Calculated properties

Compound, Theory, Remark, Energy of the proposed path's top above the adsorbed reactant [eV], Energy of the proposed path's top relative to the gas-phase reactant [eV]
HCl* dissociation to Cl* and H* on the Mo(110) surface, r2SCAN+rVV10//rev-vdW-DF2, "the same calculation in rev-vdW-DF2 missed its lab check; probably too high; no saddle, as the path falls straight to the products", 0.18, -0.25